Calculations on the Pt-Pd compound Pt5Pd3 in R-3m with r2SCAN meta-GGA yield an a of 5.539 Å and a unit-cell edge length c of 13.64 Å.

With r2SCAN meta-GGA, we obtain for substitutional Sn on the Bi site (Sn(Bi)) (site 1 of 2) in Ni-In-Bi compound Ni2InBi in P-6m2 (substituted fraction x = 1/9) an a of 5.353 Å, a unit-cell edge length c of 8.624 Å, a mean dopant-site bond length (CN = 6) of 2.627 Å and a relative change in volume per atom of -0.690 %.

With r2SCAN+D3(BJ), we obtain for Cl substituting for Se (site 3 of 3) in Bi4Sb2Se3Te6 in P3m1 (1 in 9) an a of 4.291 Å, a unit-cell edge length c of 30.47 Å, a mean dopant-site bond length (CN = 6) of 3.166 Å and a relative change in volume per atom of 0.459 %.

Calculations on substitutional F on the O site (F(O)) in barium scandium gold oxide (Ba2ScAuO6) in Fm-3m (substituted fraction x = 1/24) with r2SCAN meta-GGA yield an a of 8.221 Å, a mean dopant-site bond length (CN = 2) of 2.158 Å and a relative change in volume per atom of 1.197 %.